| Formula | Case | Method | Remark | Result |
|---|---|---|---|---|
| Si3Ge (P-4m2) doped with zinc to 7.5×10²⁰ cm⁻³ (6.25% of the germanium sites) | ordered alloy, periodic array of neutral dopants, at the undoped r2SCAN lattice, no spin-orbit coupling | LAK on r²SCAN geometries | not checked against measurements; the band is ill-defined at some k-points | spectral weight kept by the unfolded band (at the Fermi surface) 67 %; share of the band on Zn (at the Fermi surface) 10 %; share of the band on the replaced atom before doping (at the Fermi surface) 2.1 % |
| tantalum-doped 2H-MoTe2 (P63/mmc) at a doping level of 5.4×10²⁰ atoms/cm³ (4.17% Mo-site substitution) | bulk layered crystal, periodic array of neutral dopants, at the undoped r2SCAN+rVV10 lattice, no spin-orbit coupling | TASK on r²SCAN+rVV10 geometries | not checked against measurements | spectral weight kept by the unfolded band (at the Fermi surface) 69 %; share of the band on Ta (at the Fermi surface) 5.7 %; share of the band on the replaced atom before doping (at the Fermi surface) 3.0 % |
| Si3Ge (P-4m2) doped with zinc to 7.5×10²⁰ cm⁻³ (2.08% of the silicon sites) | ordered alloy, periodic array of neutral dopants, site beside 2 Si and 2 Ge, at the undoped r2SCAN lattice, site symmetry mm2, no spin-orbit coupling | r2SCAN | not checked against measurements; another form is close in energy, and other methods may prefer it | spectral weight kept by the unfolded band (at the Fermi surface) 61 %; share of the band on Zn (at the Fermi surface) 9.5 %; share of the band on the replaced atom before doping (at the Fermi surface) 1.4 % |
| rhenium-doped 2H-MoS2 (P63/mmc) at a doping level of 5.8×10²⁰ atoms/cm³ (3.12% Mo-site substitution) | bulk layered crystal, periodic array of neutral dopants, at the undoped r2SCAN+rVV10 lattice, no spin-orbit coupling | LAK on r²SCAN+rVV10 geometries | not checked against measurements | spectral weight kept by the unfolded band (at the Fermi surface) 81 %; share of the band on Re (at the Fermi surface) 8.1 %; share of the band on the replaced atom before doping (at the Fermi surface) 2.3 % |